O vacancy near the (0001)-oriented 4H-SiC/Al2O3 interface, 0.5 Å into the amorphous Al2O3 from interface 2, the C face, (000-1), of 4H-SiC against Al2O3, at a site bonded to 1 Al + 1 C | r2SCAN (remark: one site in one model; a metastable level in HSE06; includes a wider rearrangement of the stack; the carrier is trapped on other atoms nearby; not converged with the cell's size; the same calculation in HSE06 missed its lab check) | 0/-1 CTL referenced to the 4H-SiC VBM: 1.23 eV | -1/-2 CTL referenced to the 4H-SiC VBM: 0.81 eV